Q: What does DFT-r2SCAN give for an O atom (bonded to 2 In and 1 Ga; 3.01 Å from the defect) at an O vacancy holding one H (charge +1; as H on metal; the missing O was bonded to 2 In and 2 Ga; nearest metals Ga at 1.8 Å, Ga at 2.6 Å, In at 2.7 Å, Ga at 3.5 Å and Ga at 3.5 Å) in amorphous oxide of In and Ga in the atomic ratio 2:1 (remark: such values missed their lab check; a learned potential made the glass; includes a lasting rearrangement of the glass)?
A: The C_Q(¹⁷O) is 5.88 MHz and the η (EFG) is 0.52.

Q: What does RPBE//rev-vdW-DF2 give for the step HCl* → Cl* + H* on the Al-terminated Al₃Ti(110) surface with a Cl precoverage of 11.4 nm⁻² (in-plane cell area 1.4 nm²) (remark: the surface itself rearranges; the layer rearranges into a lower form than its reference; an adsorbed state may be short-lived; the layer has a lower arrangement that the search missed; counts from the reactant's rearranged layer; the top may be too high, as its layer is in a higher form than the reactant's; may include a further rebuilding of the surface)?
A: The transition-state energy relative to the adsorbed reactant is 1.03 eV and the reverse E_a relative to isolated adsorbed products is 1.21 eV.

Q: What does r2SCAN on HSE06 geometries give for a complex of substitutional Ta on the Hf site and substitutional N on the O site (Ta_Hf–N_O) in polar orthorhombic HfO₂ [Pca2₁] (charge +1, spin 1/2, on the O site with 3 Hf at a mean 2.10 Å, about C1 symmetry, nucleus: Hf with 6 O at 2.03 to 2.24 Å and 1 N at 2.25 Å, 2.25 Å from the atom with the most spin) (remark: hardly checked against measurements for such a metal; the electron may be partly the host's own; the isotropic part lacks core polarization)?
A: The isotropic hyperfine coupling constant of ¹⁷⁷Hf is -16.5 MHz and the ¹⁷⁷Hf dipolar HFC A_dip (A∥ = A_iso + 2A_dip) is -0.64 MHz.

Q: What does DFT-r2SCAN give for interstitial Al at the Si core of the Lomer edge dislocation in SiC [F-43m] (Burgers vector 1/2⟨110⟩, line along ⟨110⟩, glide plane (001), core structure: 5/7 ring, one defect per 12.3 Å of line) (remark: the crystal between the cell's cores is strongly sheared)?
A: The shortest interatomic distance from Al in the bulk crystal (charge state +3) is 1.89 Å and the net charge on the aluminum atom from Löwdin population analysis, for the bulk defect with total charge +3 is 0.89 e.

Q: What does LC-ωPBE-D3(BJ)/SMD//B3LYP-D4 give for the wet chemical oxidation of the Si-Si bond in silicon (cluster model SiH(SiH₃)₂-SiH₃) by aqueous HO₂⁻ (oxidation via a stepwise pathway, no additional explicit solvent water, etchant at 1 M) (remark: this method missed its lab check; with so few waters the separated reactants lie too high, so the etchant seems too reactive)?
A: The ΔG_RC relative to isolated reactants (T = 25 °C) is 25.5 kJ mol⁻¹, the Gibbs energy of the addition intermediate at 25 °C measured from the isolated reactants is 5.0 kJ mol⁻¹, the TS2 free energy at 25 °C referenced to infinitely separated reactants (Si-O bond making, Si-Si and O-O bond breaking) is 42.5 kJ mol⁻¹ and the ΔG(separated reactants → product complex) at 25 °C is -486.0 kJ mol⁻¹.

Q: What does DFT-r2SCAN give for Cl in an interstitial position (Clᵢ) in Au [Fm3̄m] (most stable position, Cl coordination: 4 Au)?
A: The shortest Cl-Au interatomic distance is 2.40 Å and the d(Cl–nearest ideal Au site) is 1.79 Å.

Task: estimate the PBEsol on HSE06 geometries result for a complex of a missing Al atom and substitutional Ga on the Al site (V_Al–Ga_Al) in alpha-Al₂O₃ (charge -2, spin 1/2, about C1 symmetry, nucleus: Al with 6 O at 1.90 to 1.94 Å, part of the defect, 3.79 Å from the atom with the most spin).
Answer: quadrupole coupling constant C_Q(²⁷Al) 3.84 MHz and atomic spin population (Voronoi partitioning) 0.000 electrons

Q: What does r2SCAN+rVV10 give for HfO₂:Se in the polar Pca21 orthorhombic phase, 1.56% anion-site substitution (σ = 0, Hf₃₂O₆₃Se supercell)?
A: The average Bader charge per Hf atom is 2.72 e, the average Bader charge per O atom is -1.37 e and the average Bader charge per Se atom is -1.03 e.

Q: What does PBEsol ΔSCF on r2SCAN+rVV10 geometries give for an N atom (in C6H18N3Ti; bonded to 2 C and Ti, and to Ti of the surface; one of 2 alike) of reacted TiCp(NMe2)3 (split into C6H18N3Ti (on Si and Ti) and C5H5 (on Ti)) on clean C54 TiSi₂(001) surface (coverage 0.64 × 10¹⁴ cm⁻²) (remark: not checked against measurements; the thin slab distorts; the surface is metastable, as it has a lower form; other products may be lower)?
A: The core-level N 1s binding-energy shift (relative to N bonded to 2 C and Ti in gaseous TiCp(NMe2)3, after adding the adsorbate-free surface's work function) is -0.64 eV.

Task: estimate the DFT-PBEsol result for 6-atom In nucleus on an Ir(111) substrate (lowest-energy isomer identified, without surface reaction) (remark: the same calculation in r2SCAN+rVV10 missed its lab check; a larger cell may hold a lower, longer shape).
Answer: energy released per atom when isolated adatoms aggregate into the cluster (positive if exothermic) 0.10 eV, single-atom removal energy, referenced to an isolated adatom on the surface 0.17 eV, per-atom atomization energy of the supported cluster, to free atoms and the bare surface 3.69 eV, splitting energy into 4-atom + 2-atom adsorbed clusters 0.21 eV and splitting energy into 3-atom + 3-atom adsorbed clusters 0.11 eV

Task: estimate the DFT-HSE06 result for a complex of a missing N atom and substitutional Be on the Al site (V_N–Be_Al) in Al1 N1 (overall spin moment 0 μB when the defect charge is 0, 1 μB when it is -1).
Answer: mass-weighted structural difference ΔQ = (Σ m_i ΔR_i²)^½ between charge states 0 and -1 1.53 amu^½ Å and peak atomic displacement for the 0/-1 charge-state pair 0.15 Å

Task: estimate the result of a mean-field microkinetic model on optB88-vdW//rev-vdW-DF2 (worse than guessing on published processes) for thermal ALD of W on W(110) from WO2Cl2, then SiH4 (doses: 10 Pa for 2 s then 100 Pa for 10 s, with 5 s purges) (remark: this model missed its lab check; some by-products' volatility is assumed; saturation is unsure, as dense layers rebuild the surface; no growth of W, with solid SiO2 favoured; that may be false, as this functional puts deposition too far uphill).
Answer: net GPC (W, 100 °C) 0.00 atoms/nm², net GPC (W, 200 °C) 0.00 atoms/nm², net GPC (W, 300 °C) 0.00 atoms/nm² and net GPC (W, 400 °C) 0.00 atoms/nm²